LAK on r²SCAN geometries predicts that a Zn atom (bonded to 4 O; 3.04 Å from the defect) at an O vacancy holding one H (charge +1; as H on metal; the missing O was bonded to 1 Ga and 2 Zn; nearest metals Zn at 1.7 Å, Zn at 1.8 Å, Ga at 2.9 Å, Zn at 3.0 Å and Zn at 3.5 Å) in Ga-Zn-O in the amorphous phase (Ga:Zn at. ratio 1:5) (remark: such values missed their lab check; a learned potential made the glass; the sign means little, as η is near 1) has a quadrupole coupling C_Q of ⁶⁷Zn of -25.5 MHz.